Formula & Space group & Case & Theory & Remark & Result \\
\hline
cubic RuSi & Pm-3m & point defect Hf_Ru & DFT-r2SCAN & - & QTAIM atomic charge q(Hf) 1.33 e; magnetic moment on the Hf atom 0 Bohr magnetons; relaxation volume ΔV_rel 9.9 Å³; nearest Hf–Si separation 2.62 Å; nearest Hf–Ru separation 2.95 Å \\
2-atom Nb cluster on the bare TiC(100) surface & - & most stable of the structures adsorbed flat & r²SCAN+rVV10 & - & shortest Nb-Nb distance in the cluster 2.38 Å; nearest-neighbour distance to surface C 2.14 Å; q_B(cluster) 1.42 e; sum of the Hirshfeld spin moments of the cluster atoms 0.0 Bohr magnetons; cluster–support adhesion energy, E_adh (gas-phase cluster fixed in the adsorbed geometry as reference, positive for binding) 6.97 eV \\
amorphous multicomponent oxide with In, Ga and Zn cations in a mole ratio of 2:3:1 & - & O atom (bonded to 3 Ga; 3.09 Å from the defect) at an O vacancy (charge 0; the missing O was bonded to 1 In and 2 Ga; nearest metals Ga at 1.6 Å, Ga at 1.6 Å, In at 2.3 Å, Ga at 3.5 Å and Ga at 3.8 Å) & DFT-r2SCAN & such values missed their lab check; a learned potential made the glass & ¹⁷O NMR quadrupolar coupling parameter C_Q 5.75 MHz; asymmetry parameter η of the electric field gradient tensor 0.10 \\
amorphous In-Zn oxide (In:Zn = 2:1) & - & O atom (of a hydroxyl; neighbours Zn at 2.03 Å (which has 5 O), Zn at 2.05 Å (4 O), Zn at 2.18 Å (6 O); H at 0.971 Å; 0.97 Å from the defect) at interstitial H (charge -1; as a hydroxyl; nearest metals Zn at 2.4 Å, Zn at 2.5 Å, Zn at 2.5 Å, Zn at 2.6 Å and In at 3.0 Å) & DFT-r2SCAN & such values missed their lab check; a learned potential made the glass; it may ionize in a larger cell; metals trap two of the electrons, and in HSE06 such forms are almost never as stable as charge +1 & ¹⁷O NMR quadrupolar coupling parameter C_Q -5.70 MHz; asymmetry parameter η of the electric field gradient tensor 0.49 \\